Calculations on Ta2NbW2Al4 (space group C2/m) with r2SCAN meta-GGA yield an avg. 1NN shell distance (Al site) of 2.888 angstrom.

Calculations on Al2O3 (space group C2/m) with r2SCAN meta-GGA yield an avg. 1NN shell distance (Al site) of 1.996 angstrom.